We ran r²SCAN+rVV10 on NaTl2BiF6 (C2/m) and found that its net moment is 0.0 μB/atom.
We ran r²SCAN on orthorhombic Na3La2(BO3)3 (Amm2) and found that its net moment is 0.0 μB/atom.